LC-ωPBE-D3(BJ)/SMD//B3LYP-D4 run on solution reaction H₂O₂ + Ge(OH)₃(NHGe(OH)₃) → Ge(OH)₃(OOH) + Ge(OH)₃(NH₂) (solvent: water), undissociated species, c = 1 mol/L, pure H2O as implicit solvent only (remark: checked against only a few measurements) finished: ΔG of reaction (25 °C) = 4.2 kJ/mol
LC-ωPBE-D3(BJ)/SMD//B3LYP-D4 run on solution reaction HF + Si(OH)₃(OSiF₂(OH)) → SiF₃(OH) + Si(OH)₄ (solvent: water), undissociated species, c = 1 mol/L, pure H2O as implicit solvent only (remark: checked against only a few measurements; the continuum hydrates HF too weakly) finished: ΔG of reaction (25 °C) = -18.8 kJ/mol
ωB97M-V/C-PCM//B3LYP-D4 run on conversion of CH₃COOH and SiF₃(NHSiH₃) to SiF₃(OC(O)(CH₃)) and SiH₃(NH₂) in aqueous medium, undissociated species, c = 1 mol/L, pure H2O as implicit solvent only (remark: checked against only a few measurements) finished: ΔG of reaction (25 °C) = 3.9 kJ/mol
r2SCAN-D4/SMD//B3LYP-D4 run on solution reaction H₂O + Nb(O)(OH)₂(NHNb(O)(OH)₂) → Nb(O)(OH)₂(NH₂) + Nb(O)(OH)₃ (solvent: water), undissociated species, c = 1 mol/L, pure H2O as implicit solvent only (remark: checked against only a few measurements) finished: ΔG of reaction (25 °C) = -65.4 kJ/mol
DLPNO-CCSD(T)/CBS//B3LYP-D4 plus ωB97M-V/SMD solvation run on the aqueous reaction H2SO4 + In(OH)2(AsH2)(H2O) → S(O)2(OH)(OIn(OH)2(H2O)) + AsH3, undissociated molecules at 1 mol/L in pure water, no explicit solvent (remark: checked against only a few measurements) finished: ΔG of reaction (25 °C) = -43.4 kJ/mol
PBE0-D3(BJ)/SMD//B3LYP-D4 run on reaction HF + Y(OH)₂(OYF₂(H₂O))(H₂O) → YF₃(H₂O) + Y(OH)₃(H₂O) in water, undissociated species, c = 1 mol/L, pure H2O as implicit solvent only (remark: checked against only a few measurements; the continuum hydrates HF too weakly) finished: ΔG of reaction (25 °C) = -28.3 kJ/mol
LC-ωPBE-D3(BJ)/SMD//B3LYP-D4 run on formation of P(O)(OH)₂(OAs(OH)₂) and As(OH)₃ from H₃PO₄ and As(OH)₂(OAs(OH)₂) in water, undissociated species, c = 1 mol/L, pure H2O as implicit solvent only (remark: checked against only a few measurements) finished: ΔG of reaction (25 °C) = -12.5 kJ/mol
ωB97M-V/C-PCM//B3LYP-D4 run on the aqueous reaction H2O + SiF3(OAs(OH)2) → As(OH)3 + SiF3(OH), undissociated molecules at 1 mol/L in pure water, no explicit solvent (remark: checked against only a few measurements) finished: ΔG of reaction (25 °C) = -5.2 kJ/mol
PBE0-D3(BJ)/SMD//B3LYP-D4 run on H₂O + SiF(OH)₂(OSiH₃) → HF + Si(OH)₃(OSiH₃) (in water), undissociated species, c = 1 mol/L, pure H2O as implicit solvent only (remark: checked against only a few measurements; the continuum hydrates HF too weakly) finished: ΔG of reaction (25 °C) = 31.6 kJ/mol
DLPNO-CCSD(T)/CBS//B3LYP-D4 plus ωB97M-V/SMD solvation run on H₂O₂ + GaCl₂(AsH₂)(H₂O) → H₂O + GaCl₂(OAsH₂)(H₂O) (in water), undissociated species, c = 1 mol/L, pure H2O as implicit solvent only (remark: checked against only a few measurements) finished: ΔG of reaction (25 °C) = -319.6 kJ/mol
PBE0-D3(BJ)/SMD//B3LYP-D4 run on the aqueous reaction Si(OH)3(C≡CH) + HF → C2H2 + SiF(OH)3, undissociated molecules at 1 mol/L in pure water, no explicit solvent (remark: checked against only a few measurements; the continuum hydrates HF too weakly) finished: ΔG of reaction (25 °C) = -93.7 kJ/mol
r2SCAN-D4/SMD//B3LYP-D4 run on CH₃C(O)OOH + Ge(OH)₂(GeH₃)₂ → CH₃COOH + Ge(OH)₂(GeH₃)(OGeH₃) (in water), undissociated species, c = 1 mol/L, pure H2O as implicit solvent only (remark: checked against only a few measurements) finished: ΔG of reaction (25 °C) = -367.1 kJ/mol